Relaxed structures from a DFT study of the reaction O-H* + BCl3 + pyridine → O-BCl2* + pyridine·HCl (first ligand exchange) on α-cristobalite SiO2(101) with 4.9 single silanols per nm²

They can include metastable forms, forms that only their symmetry keeps from distorting, and reference structures, such as a clean host or a free molecule. Many lattices were held, and may come from another functional. Learned potentials proposed many of the starting structures, and made any amorphous part.

A slab (1 B, 2 Cl, 15 H, 64 O and 32 Si atoms), relaxed in r2SCAN+rVV10 with the first 40 atoms held:
114
Lattice="12.8567 0 0 -2.0524 12.6918 0 0 0 27.5" pbc="T T F"
H 7.08 2.814 6
H 3.353 5.987 6
H -0.375 9.16 6
H 8.755 12.333 6
H 1.73 0.184 6.474
H 10.859 3.357 6.474
H 7.132 6.53 6.474
H 3.405 9.703 6.474
O 5.86 1.102 7.332
O 2.133 4.275 7.332
O 11.262 7.448 7.332
O 7.535 10.621 7.332
Si 6.589 2.542 7.355
Si 2.862 5.715 7.355
Si -0.866 8.888 7.355
Si 8.264 12.061 7.355
Si 2.254 0.295 7.843
O 9.267 0.518 7.773
Si 11.383 3.467 7.843
O 5.539 3.691 7.773
Si 7.656 6.64 7.843
O 1.812 6.864 7.773
Si 3.929 9.813 7.843
O 10.941 10.037 7.773
O 0 2.816 7.898
O 9.129 5.989 7.898
O 5.402 9.162 7.898
O 1.675 12.335 7.898
Si 5.232 0.017 8.345
O 2.383 1.84 8.29
Si 1.505 3.19 8.345
O 11.512 5.013 8.29
Si 10.634 6.363 8.345
O 7.785 8.186 8.29
Si 6.907 9.536 8.345
O 4.058 11.358 8.29
O 7.806 2.577 8.414
O 4.078 5.75 8.414
O 0.351 8.923 8.414
O 9.481 12.096 8.414
Si 9.107 1.72 8.855
O 10.409 2.676 8.864
Si 5.378 4.893 8.854
O 6.681 5.848 8.865
Si 1.652 8.064 8.853
O 2.952 9.024 8.867
Si 10.777 11.238 8.851
O -0.772 12.188 8.868
O 5.235 0.641 9.838
O 1.524 3.838 9.818
O 10.666 7.01 9.82
O 6.931 10.18 9.821
O 1.466 7.478 10.349
O 10.549 10.665 10.344
O 8.928 1.153 10.357
O 5.185 4.324 10.355
O 0.097 2.151 11.237
O 9.199 5.34 11.215
O 5.441 8.53 11.221
Si 4.588 0.426 11.299
Si 0.854 3.585 11.258
Si 9.982 6.758 11.254
Si 6.244 9.938 11.256
O 1.71 11.717 11.288
O 3.589 1.646 11.648
O -0.182 4.782 11.588
O 8.958 7.963 11.577
O 5.239 11.156 11.584
Si 9.395 1.369 11.896
Si 5.664 4.55 11.889
Si 1.924 7.687 11.89
Si 11.023 10.858 11.879
O 7.134 3.937 12.136
O -0.363 10.217 12.078
O 10.871 0.768 12.152
O 3.4 7.101 12.161
O 2.024 9.263 12.245
O 9.509 2.936 12.274
O 5.786 6.119 12.252
Si 1.169 10.617 12.336
O -1.684 12.416 12.273
O 5.751 0.416 12.42
Si 12.423 1.125 12.385
O 2.018 3.637 12.377
Si 8.681 4.316 12.37
O 11.135 6.777 12.389
Si 4.948 7.494 12.375
O 7.4 9.939 12.389
Si -0.405 5.902 12.74
Si 8.716 9.067 12.74
O 8.339 0.586 12.833
Si 3.338 2.79 12.773
O 0.868 6.899 12.828
O 9.984 10.071 12.838
Si 5.035 12.254 12.764
O 4.614 3.781 12.85
O -0.182 1.817 13.839
O 8.907 5.034 13.819
O 5.191 8.194 13.827
O 1.348 11.306 13.813
O 8.368 8.318 14.143
H 0.731 1.794 14.164
O 2.931 2.146 14.206
H 9.806 4.974 14.174
O -0.757 5.177 14.155
H 6.1 8.157 14.162
O 4.79 11.518 14.186
H -0.384 4.301 14.314
H 8.694 7.416 14.257
H 4.977 10.573 14.252
H 3.49 1.496 14.653
B 1.877 11.08 15.016
Cl 2.354 9.489 15.569
Cl 2.035 12.442 16.134

A slab (1 B, 2 Cl, 15 H, 64 O and 32 Si atoms), relaxed in r2SCAN+rVV10 with the first 40 atoms held:
114
Lattice="12.8567 0 0 -2.0524 12.6918 0 0 0 27.5" pbc="T T F"
H 7.08 2.814 6
H 3.353 5.987 6
H -0.375 9.16 6
H 8.755 12.333 6
H 1.73 0.184 6.474
H 10.859 3.357 6.474
H 7.132 6.53 6.474
H 3.405 9.703 6.474
O 5.86 1.102 7.332
O 2.133 4.275 7.332
O 11.262 7.448 7.332
O 7.535 10.621 7.332
Si 6.589 2.542 7.355
Si 2.862 5.715 7.355
Si -0.866 8.888 7.355
Si 8.264 12.061 7.355
Si 2.254 0.295 7.843
O 9.267 0.518 7.773
Si 11.383 3.467 7.843
O 5.539 3.691 7.773
Si 7.656 6.64 7.843
O 1.812 6.864 7.773
Si 3.929 9.813 7.843
O 10.941 10.037 7.773
O 0 2.816 7.898
O 9.129 5.989 7.898
O 5.402 9.162 7.898
O 1.675 12.335 7.898
Si 5.232 0.017 8.345
O 2.383 1.84 8.29
Si 1.505 3.19 8.345
O 11.512 5.013 8.29
Si 10.634 6.363 8.345
O 7.785 8.186 8.29
Si 6.907 9.536 8.345
O 4.058 11.358 8.29
O 7.806 2.577 8.414
O 4.078 5.75 8.414
O 0.351 8.923 8.414
O 9.481 12.096 8.414
Si 9.107 1.72 8.855
O 10.409 2.677 8.865
Si 5.378 4.893 8.854
O 6.681 5.848 8.865
Si 1.651 8.064 8.852
O 2.952 9.024 8.867
Si 10.777 11.238 8.85
O -0.772 12.189 8.868
O 5.235 0.641 9.838
O 1.522 3.838 9.82
O 10.665 7.01 9.82
O 6.933 10.18 9.821
O 1.464 7.479 10.348
O 10.55 10.66 10.342
O 8.928 1.15 10.356
O 5.187 4.323 10.355
O 0.101 2.151 11.244
O 9.209 5.335 11.219
O 5.453 8.522 11.219
Si 4.591 0.424 11.3
Si 0.858 3.585 11.263
Si 9.986 6.756 11.256
Si 6.25 9.934 11.257
O 1.714 11.714 11.289
O -0.177 4.78 11.599
O 8.958 7.957 11.583
O 5.24 11.147 11.587
O 3.592 1.643 11.651
Si 9.401 1.361 11.894
Si 5.67 4.546 11.888
Si 1.931 7.686 11.886
Si 11.029 10.852 11.875
O 10.877 0.759 12.145
O 7.141 3.932 12.13
O 3.407 7.097 12.148
O -0.357 10.21 12.073
O 2.034 9.261 12.245
O 9.515 2.928 12.272
O 5.792 6.114 12.255
Si 1.174 10.612 12.335
O -1.675 12.411 12.265
O 5.757 0.415 12.418
Si 12.429 1.117 12.385
O 2.025 3.637 12.379
Si 8.688 4.309 12.37
O 11.141 6.779 12.389
Si 4.954 7.488 12.372
O 7.406 9.938 12.389
Si -0.399 5.908 12.745
Si 8.721 9.067 12.742
O 8.346 0.576 12.831
Si 3.344 2.788 12.775
O 0.877 6.9 12.829
O 9.991 10.067 12.836
Si 5.037 12.249 12.764
O 4.623 3.775 12.851
O -0.181 1.796 13.845
O 8.913 5.019 13.822
O 5.187 8.189 13.825
O 1.346 11.298 13.814
H 0.733 1.776 14.169
O 2.939 2.144 14.209
H 9.813 4.961 14.176
O -0.754 5.197 14.166
H 6.092 8.147 14.169
O 8.374 8.326 14.15
O 4.787 11.517 14.186
H 8.715 7.432 14.278
H 4.979 10.573 14.257
H -0.352 4.341 14.354
H 3.499 1.494 14.654
B 1.876 11.072 15.017
Cl 2.344 9.479 15.573
Cl 2.041 12.434 16.133

A slab (1 B, 2 Cl, 15 H, 64 O and 32 Si atoms), relaxed in r2SCAN+rVV10 with the first 40 atoms held:
114
Lattice="12.8567 0 0 -2.0524 12.6918 0 0 0 27.5" pbc="T T F"
H 7.08 2.814 6
H 3.353 5.987 6
H -0.375 9.16 6
H 8.755 12.333 6
H 1.73 0.184 6.474
H 10.859 3.357 6.474
H 7.132 6.53 6.474
H 3.405 9.703 6.474
O 5.86 1.102 7.332
O 2.133 4.275 7.332
O 11.262 7.448 7.332
O 7.535 10.621 7.332
Si 6.589 2.542 7.355
Si 2.862 5.715 7.355
Si -0.866 8.888 7.355
Si 8.264 12.061 7.355
Si 2.254 0.295 7.843
O 9.267 0.518 7.773
Si 11.383 3.467 7.843
O 5.539 3.691 7.773
Si 7.656 6.64 7.843
O 1.812 6.864 7.773
Si 3.929 9.813 7.843
O 10.941 10.037 7.773
O 0 2.816 7.898
O 9.129 5.989 7.898
O 5.402 9.162 7.898
O 1.675 12.335 7.898
Si 5.232 0.017 8.345
O 2.383 1.84 8.29
Si 1.505 3.19 8.345
O 11.512 5.013 8.29
Si 10.634 6.363 8.345
O 7.785 8.186 8.29
Si 6.907 9.536 8.345
O 4.058 11.358 8.29
O 7.806 2.577 8.414
O 4.078 5.75 8.414
O 0.351 8.923 8.414
O 9.481 12.096 8.414
Si 1.646 8.063 8.847
Si 10.78 11.24 8.848
Si 9.107 1.72 8.853
O 10.409 2.676 8.864
Si 5.378 4.893 8.855
O 6.681 5.847 8.865
O 2.953 9.017 8.87
O -0.771 12.191 8.866
O 5.247 0.636 9.84
O 1.545 3.846 9.814
O 10.655 7.008 9.823
O 6.945 10.15 9.837
O 1.403 7.471 10.331
O 10.576 10.666 10.342
O 8.93 1.146 10.352
O 5.178 4.334 10.36
O 0.132 2.13 11.201
O 9.228 5.325 11.236
Si 4.627 0.386 11.307
Si 0.883 3.564 11.252
Si 10.003 6.748 11.273
O 5.509 8.481 11.264
Si 6.303 9.895 11.293
O 1.792 11.652 11.291
O -0.164 4.741 11.597
O 8.985 7.946 11.632
O 5.29 11.109 11.621
O 3.601 1.576 11.676
Si 9.428 1.352 11.883
Si 5.673 4.522 11.894
Si 1.917 7.625 11.853
Si 11.075 10.864 11.868
O 3.393 6.995 12.005
O 10.909 0.749 12.106
O 7.149 3.909 12.094
O -0.313 10.209 12.06
O 9.531 2.916 12.271
O 5.773 6.079 12.32
Si 4.907 7.443 12.35
O 2.058 9.188 12.259
Si 1.226 10.56 12.332
O -1.62 12.423 12.26
O 5.799 0.389 12.419
Si 12.457 1.114 12.355
O 2.048 3.597 12.37
Si 8.69 4.29 12.37
O 11.179 6.755 12.383
O 7.451 9.895 12.429
O 8.394 0.554 12.832
Si 3.357 2.742 12.78
Si -0.386 5.859 12.75
O 0.904 6.84 12.837
Si 8.8 9.066 12.797
O 10.037 10.107 12.835
Si 5.081 12.233 12.773
O 4.643 3.72 12.85
O -0.175 1.824 13.806
O 8.85 4.981 13.835
O 5.026 8.203 13.785
O 1.419 11.234 13.816
H 0.729 1.787 14.155
O 2.947 2.118 14.222
H 9.748 5.033 14.191
O -0.732 5.134 14.164
O 4.803 11.531 14.209
H -0.43 4.225 14.281
H 8.353 7.493 14.317
O 8.698 8.39 14.259
H 5.278 10.713 14.396
H 4.37 8.019 14.463
H 3.505 1.463 14.664
B 1.936 11.025 15.021
Cl 2.354 9.42 15.626
Cl 2.108 12.388 16.129

A slab (1 B, 2 Cl, 15 H, 64 O and 32 Si atoms), relaxed in r2SCAN+rVV10 with the first 40 atoms held:
114
Lattice="12.8567 0 0 -2.0524 12.6918 0 0 0 27.5" pbc="T T F"
H 7.08 2.814 6
H 3.353 5.987 6
H -0.375 9.16 6
H 8.755 12.333 6
H 1.73 0.184 6.474
H 10.859 3.357 6.474
H 7.132 6.53 6.474
H 3.405 9.703 6.474
O 5.86 1.102 7.332
O 2.133 4.275 7.332
O 11.262 7.448 7.332
O 7.535 10.621 7.332
Si 6.589 2.542 7.355
Si 2.862 5.715 7.355
Si -0.866 8.888 7.355
Si 8.264 12.061 7.355
Si 2.254 0.294 7.843
O 9.266 0.518 7.774
Si 11.383 3.467 7.843
O 5.539 3.691 7.774
Si 7.656 6.64 7.843
O 1.812 6.864 7.774
Si 3.929 9.813 7.843
O 10.942 10.037 7.774
O 0 2.816 7.898
O 9.129 5.989 7.898
O 5.402 9.162 7.898
O 1.675 12.335 7.898
Si 5.232 0.017 8.345
O 2.383 1.84 8.29
Si 1.505 3.19 8.345
O 11.512 5.013 8.29
Si 10.634 6.363 8.345
O 7.785 8.186 8.29
Si 6.907 9.536 8.345
O 4.058 11.358 8.29
O 7.806 2.577 8.414
O 4.078 5.75 8.414
O 0.351 8.923 8.414
O 9.48 12.096 8.414
Si 9.107 1.719 8.855
O 10.409 2.676 8.865
Si 5.379 4.893 8.854
O 6.681 5.849 8.866
Si 1.652 8.064 8.853
O 2.952 9.024 8.867
Si 10.777 11.238 8.85
O -0.772 12.189 8.868
O 5.238 0.644 9.836
O 1.521 3.838 9.82
O 10.661 7.012 9.821
O 6.933 10.183 9.82
O 1.469 7.479 10.349
O 10.552 10.658 10.341
O 8.928 1.144 10.354
O 5.189 4.322 10.355
O 9.2 5.348 11.228
O 5.451 8.533 11.224
Si 4.589 0.433 11.297
O 0.089 2.167 11.251
Si 0.855 3.595 11.265
Si 9.982 6.766 11.258
Si 6.248 9.944 11.257
O 1.709 11.725 11.285
O 3.592 1.654 11.643
O -0.17 4.799 11.598
O 8.96 7.973 11.586
O 5.24 11.159 11.583
Si 9.4 1.364 11.891
Si 5.671 4.55 11.888
Si 1.934 7.696 11.887
Si 11.031 10.86 11.872
O 10.873 0.758 12.149
O 7.14 3.935 12.137
O -0.357 10.217 12.076
O 5.792 6.119 12.247
O 3.408 7.106 12.157
O 2.037 9.273 12.234
O 9.516 2.932 12.257
Si 1.175 10.622 12.332
O -1.672 12.421 12.251
O 5.751 0.422 12.419
Si 12.424 1.122 12.386
O 2.023 3.642 12.382
Si 8.688 4.311 12.373
O 11.139 6.791 12.39
Si 4.957 7.494 12.375
O 7.404 9.952 12.39
Si -0.398 5.924 12.745
Si 8.72 9.083 12.744
O 8.341 0.587 12.831
Si 3.343 2.794 12.773
O 0.876 6.919 12.832
O 9.992 10.082 12.838
Si 5.034 12.259 12.762
O 4.62 3.783 12.851
O 8.919 5.004 13.831
O 5.201 8.187 13.83
O 1.354 11.307 13.811
O -0.185 1.786 13.852
H 0.729 1.768 14.173
O 2.943 2.144 14.205
H 9.821 4.946 14.178
O -0.758 5.217 14.167
H 6.109 8.148 14.165
O 8.366 8.351 14.154
O 4.78 11.525 14.183
H 8.744 7.478 14.315
H 5 10.589 14.264
H -0.313 4.392 14.39
H 3.507 1.494 14.647
B 1.883 11.076 15.013
Cl 2.349 9.481 15.564
Cl 2.049 12.436 16.134

A slab (1 B, 2 Cl, 15 H, 64 O and 32 Si atoms), relaxed in r2SCAN+rVV10 with the first 40 atoms held:
114
Lattice="12.8567 0 0 -2.0524 12.6918 0 0 0 27.5" pbc="T T F"
H 7.08 2.814 6
H 3.353 5.987 6
H -0.375 9.16 6
H 8.755 12.333 6
H 1.73 0.184 6.474
H 10.859 3.357 6.474
H 7.132 6.53 6.474
H 3.405 9.703 6.474
O 5.86 1.102 7.332
O 2.133 4.275 7.332
O 11.262 7.448 7.332
O 7.535 10.621 7.332
Si 6.589 2.542 7.355
Si 2.862 5.715 7.355
Si -0.866 8.888 7.355
Si 8.264 12.061 7.355
Si 2.254 0.295 7.843
O 9.267 0.518 7.773
Si 11.383 3.467 7.843
O 5.539 3.691 7.773
Si 7.656 6.64 7.843
O 1.812 6.864 7.773
Si 3.929 9.813 7.843
O 10.941 10.037 7.773
O 0 2.816 7.898
O 9.129 5.989 7.898
O 5.402 9.162 7.898
O 1.675 12.335 7.898
Si 5.232 0.017 8.345
O 2.383 1.84 8.29
Si 1.505 3.19 8.345
O 11.512 5.013 8.29
Si 10.634 6.363 8.345
O 7.785 8.186 8.29
Si 6.907 9.536 8.345
O 4.058 11.358 8.29
O 7.806 2.577 8.414
O 4.078 5.75 8.414
O 0.351 8.923 8.414
O 9.481 12.096 8.414
Si 10.779 11.238 8.848
Si 9.108 1.72 8.851
O 10.409 2.677 8.865
Si 5.377 4.891 8.852
O 6.679 5.848 8.866
Si 1.649 8.065 8.851
O 2.953 9.021 8.868
O -0.771 12.19 8.867
O 5.246 0.644 9.833
O 1.548 3.848 9.815
O 10.647 7.01 9.823
O 6.923 10.153 9.836
O 5.185 4.301 10.343
O 1.436 7.494 10.348
O 10.566 10.662 10.339
O 8.944 1.138 10.352
O 0.142 2.148 11.215
Si 4.621 0.42 11.299
Si 0.889 3.584 11.258
O 9.208 5.372 11.272
Si 10.002 6.783 11.284
O 5.462 8.55 11.336
Si 6.3 9.932 11.305
O 1.82 11.678 11.336
O 3.598 1.615 11.649
O -0.153 4.766 11.6
O 9.003 8 11.636
O 5.306 11.174 11.627
Si 9.473 1.383 11.866
Si 5.7 4.51 11.867
Si 1.947 7.653 11.875
Si -1.754 10.859 11.852
O 3.421 7.024 12.047
O -0.289 10.193 12.009
O 10.936 0.75 12.108
O 7.166 3.873 12.073
O 9.583 2.949 12.215
O 5.825 6.079 12.227
O -1.586 12.422 12.229
O 2.078 9.211 12.307
O 5.82 0.475 12.39
Si 12.489 1.108 12.355
O 2.051 3.619 12.383
Si 8.695 4.294 12.374
O 11.189 6.782 12.383
Si 4.95 7.422 12.389
O 7.471 9.955 12.412
Si 1.232 10.587 12.373
Si 5.107 12.336 12.722
O 8.428 0.618 12.847
Si 3.37 2.77 12.769
O 4.657 3.744 12.84
Si -0.374 5.889 12.751
O 0.916 6.866 12.84
Si 8.808 9.119 12.801
O 10.077 10.121 12.85
O -0.141 1.787 13.819
O 1.398 11.281 13.842
O 8.814 4.902 13.869
O 5.195 7.912 13.916
H 0.765 1.755 14.16
O 2.996 2.108 14.207
H 9.698 5.088 14.21
O -0.719 5.173 14.169
O 4.867 11.574 14.158
H -0.399 4.273 14.305
O 8.68 8.466 14.271
H 4.739 8.681 14.275
H 7.914 7.91 14.446
H 3.603 1.457 14.579
H 1.131 10.771 14.612
B 4.106 11.671 15.238
Cl 5.573 0.522 15.866
Cl 3.712 10.2 16.136

A free molecule (5 C, 1 Cl, 6 H and 1 N atoms), relaxed in r2SCAN+rVV10:
13
pbc="F F F"
H 2.283 -0.809 0.02
Cl 3.631 -1.311 0.023
C -1.656 0.584 -0.019
C -1.388 -0.773 0.112
C -0.066 -1.19 0.124
N 0.944 -0.326 0.014
C 0.697 0.977 -0.111
C -0.596 1.476 -0.131
H -2.678 0.945 -0.031
H -2.188 -1.498 0.203
H 0.214 -2.234 0.221
H 1.569 1.619 -0.193
H -0.765 2.541 -0.232
